DFT results

LAK on r2SCAN geometries predicts that an O atom (bonded to 1 In, 1 Ga and 2 Zn at 1.91 to 2.29 Å) in a-InGaZnO₄ (cooling rate 270 K/ps) (pristine structure from quench run 8) (remark: such values missed their lab check; a learned potential made the glass) has a nuclear quadrupole coupling constant C_Q of ¹⁷O of -4.22 MHz.